Crystal & Symmetry & Method & Static k value & experiment \\
\hline
YRuO3 & Pnma, #62 & PBEsol+U & 16.5 & - \\
Ba3Hf2ZrO9 & P-3m1, #164 & r²SCAN & 42.1 & - \\
Al5P3Se3 & Pmm2, #25 & r²SCAN & 8.8 & - \\
SrCr2(P2O7)2 & P-1, #2 & r2SCAN+U and HSE06 & 8.4 & - \\
BaCN2 & R-3m & r²SCAN & 8.8 & - \\
brownmillerite-type C2A & - & r²SCAN & 11.6 & - \\
strontium monoxide & P63/mmc, #194 & r²SCAN & 15.4 & SrO (Fm-3m): static permittivity = 13.3 (273 K, at 2 MHz) \\
Ca5TeSe4 & I4/m, #87 & r2SCAN and r2SCAN+rVV10 & 11.3 & - \\
Ba2SrAl2P4 & C2/m & r2SCAN and r2SCAN+rVV10 & 16.0 & - \\
SrPtTeO6 & P312, #149 & r²SCAN & 8.7 & - \\
Ag2Ga2TeSe3 & C2, #5 & r2SCAN and r2SCAN+rVV10 & 10.9 & - \\
ZnMnF4 & P21/c, #14 & r2SCAN+U and HSE06 & 7.6 & - \\